Computed values

Tl2GeF6 (11-20) surface [#164], 8.7 Å slab
functional: r2SCAN meta-GGA
ionization potential: 8.08 eV

Ba4Sr5Ir [I4/mmm], neutral Sr interstitial, 30-atom cell, from the pure elements
functional: HSE06 hybrid DFT
remark: doubtful: it includes the strain energy of another functional's geometry
defect formation energy: 1.76 eV

Sr2Sb2Te (100) surface [#139], 8.6 Å slab
functional: HSE06 hybrid DFT
calculated smallest direct gap: 0.896 eV

GaIn3Se4 [#6], 2D sheet, 2-layer
functional: r2SCAN+D3(BJ)
mean electron mass: 0.17 electron masses